Calculated properties

Formula	Symmetry	Case	Functional	Remark	Result
CuSeY₂	R-3m	V_Cu⁰, 28-atom host supercell	r²SCAN	-	mean outward relaxation of the nearest neighbours around the defect 0.002 Å; largest host-atom relaxation distance 0.081 Å
Ti6PdSn	Pm-3	neutral Sn-on-Ti antisite, 32-atom cell	r²SCAN	-	mean outward relaxation of the nearest neighbours around the defect 0.041 Å; largest host-atom relaxation distance 0.186 Å
Ni2P2O7	C2/m	neutral O vacancy (site 2 of 3), 33-atom cell	HSE	not the ground state	mean outward relaxation of the nearest neighbours around the defect -0.181 Å; largest host-atom relaxation distance 0.189 Å
C₃GeSi₂	Cm	V_C⁰ (site 3 of 3), 54-atom host supercell	HSE	doubtful: the result may have an error that comes from the set-up or the analysis	mean outward relaxation of the nearest neighbours around the defect -0.153 Å
Pb3Cd3S5Se	P1	neutral S-on-Pb antisite (site 1 of 3), 24-atom cell	r²SCAN	-	mean outward relaxation of the nearest neighbours around the defect -0.022 Å; largest host-atom relaxation distance 0.345 Å
Cu₂MnO₅	C2/m	Mn_Cu⁰ (4-fold site), 32-atom host supercell	r²SCAN	-	mean outward relaxation of the nearest neighbours around the defect -0.003 Å; largest host-atom relaxation distance 0.629 Å
KMnCl3	I4/mcm	neutral Mn vacancy, 30-atom cell	GGA-PBEsol	-	mean outward relaxation of the nearest neighbours around the defect 0.127 Å; largest host-atom relaxation distance 0.489 Å
La4Zn3Bi8	Fmm2	neutral La-on-Zn antisite (site 1 of 2), 30-atom cell	GGA-PBEsol	-	mean outward relaxation of the nearest neighbours around the defect 0.220 Å; largest host-atom relaxation distance 0.241 Å
AlIn₃N₄	Pmn2₁	In_Al⁰, 32-atom host supercell	r²SCAN	-	mean outward relaxation of the nearest neighbours around the defect 0.184 Å; largest host-atom relaxation distance 0.215 Å
Cd₂Hg₂S₅Zn	Cm	V_Cd⁰ (site 1 of 2), 50-atom host supercell	r²SCAN	-	mean outward relaxation of the nearest neighbours around the defect -0.175 Å; largest host-atom relaxation distance 0.217 Å
CuGaN₂Ti₄	P-6m2	V_Ti⁰ (site 1 of 2), 32-atom host supercell	r²SCAN	-	mean outward relaxation of the nearest neighbours around the defect 0.085 Å; largest host-atom relaxation distance 0.133 Å
InSbTe₂	P4/mmm	V_Sb⁰, 32-atom host supercell	r²SCAN	-	mean outward relaxation of the nearest neighbours around the defect 0.053 Å; largest host-atom relaxation distance 0.101 Å
Mg₃ScZr₂	C2/m	Sc_Zr⁰ (next to 5 Mg, 1 Sc and 6 Zr), 36-atom host supercell	r²SCAN	-	mean outward relaxation of the nearest neighbours around the defect 0.018 Å; largest host-atom relaxation distance 0.066 Å
Ge₂Si₃Sn₂	Cm	V_Sn⁰ (next to 3 Ge and 1 Sn), 42-atom host supercell	r²SCAN	-	mean outward relaxation of the nearest neighbours around the defect -0.565 Å; largest host-atom relaxation distance 0.616 Å
Ag₂Ba₂Mg	P4/mbm	V_Mg⁰, 30-atom host supercell	r²SCAN	-	mean outward relaxation of the nearest neighbours around the defect 0.261 Å; largest host-atom relaxation distance 0.275 Å
As₃GeHf₂	P-4m2	Ge_As⁰ (8-fold site), 24-atom host supercell	r²SCAN	-	mean outward relaxation of the nearest neighbours around the defect -0.015 Å; largest host-atom relaxation distance 0.038 Å
BCoNY	P4/nmm	V_Y⁰, 32-atom host supercell	r²SCAN	-	mean outward relaxation of the nearest neighbours around the defect 0.090 Å; largest host-atom relaxation distance 0.127 Å
WIr3	Pm-3m	neutral Ir-on-W antisite, 32-atom cell	r²SCAN	-	mean outward relaxation of the nearest neighbours around the defect 0.019 Å; largest host-atom relaxation distance 0.019 Å
V₁₅W	Cmmm	v_V⁰ (site 1 of 7), 32-atom host supercell	r²SCAN	-	mean outward relaxation of the nearest neighbours around the defect -0.108 Å; largest host-atom relaxation distance 0.139 Å
Cd3Hg4ZnTe8	Pm	neutral Cd vacancy (site 3 of 3), 32-atom cell	r²SCAN	-	mean outward relaxation of the nearest neighbours around the defect -0.259 Å; largest host-atom relaxation distance 0.316 Å
B₂Eu₃O₆	R-3c	V_O⁰, 44-atom host supercell	GGA-PBEsol	-	mean outward relaxation of the nearest neighbours around the defect -0.076 Å; largest host-atom relaxation distance 0.134 Å
AuPt₃	R-3m	V_Au⁰, 36-atom host supercell	r²SCAN	-	mean outward relaxation of the nearest neighbours around the defect -0.056 Å; largest host-atom relaxation distance 0.073 Å
RaAs2O6	P-31m	neutral As vacancy, 27-atom cell	HSE	-	mean outward relaxation of the nearest neighbours around the defect 0.165 Å; largest host-atom relaxation distance 0.185 Å
Au₃In₅Sn	P3m1	V_In⁰ (site 4 of 5), 36-atom host supercell	r²SCAN	-	mean outward relaxation of the nearest neighbours around the defect 0.057 Å; largest host-atom relaxation distance 0.162 Å
Ag₅AuIn₂	Pbam	In_Ag⁰ (site 2 of 3), 32-atom host supercell	r²SCAN	-	mean outward relaxation of the nearest neighbours around the defect 0.041 Å; largest host-atom relaxation distance 0.123 Å
AlAsGa₆P₆	R3m	P_Ga⁰ (site 5 of 6), 42-atom host supercell	r²SCAN	-	mean outward relaxation of the nearest neighbours around the defect 0.053 Å; largest host-atom relaxation distance 0.086 Å
Ca₂O₄Ti	Fddd	V_Ca⁰, 28-atom host supercell	r²SCAN	-	mean outward relaxation of the nearest neighbours around the defect 0.302 Å; largest host-atom relaxation distance 0.723 Å
Bi2Pd	Fm-3m	neutral Pd-on-Bi antisite, 24-atom cell	r²SCAN	-	mean outward relaxation of the nearest neighbours around the defect 0.068 Å; largest host-atom relaxation distance 0.203 Å
AsGaIn₇Sb₇	P1	V_In⁰ (site 5 of 7), 48-atom host supercell	GGA-PBEsol	-	mean outward relaxation of the nearest neighbours around the defect -0.322 Å; largest host-atom relaxation distance 0.858 Å
As₆BaSr₈	R-3	Ba_Sr⁰ (12-fold site), 30-atom host supercell	GGA-PBEsol	-	mean outward relaxation of the nearest neighbours around the defect 0.032 Å; largest host-atom relaxation distance 0.054 Å
Au₃In₂Sb	C2/m	Sb_Au⁰ (site 2 of 2), 36-atom host supercell	r²SCAN	-	mean outward relaxation of the nearest neighbours around the defect 0.112 Å; largest host-atom relaxation distance 0.205 Å
AgAu₅	P4/mmm	V_Au⁰ (site 2 of 3), 24-atom host supercell	r²SCAN	-	mean outward relaxation of the nearest neighbours around the defect -0.044 Å; largest host-atom relaxation distance 0.071 Å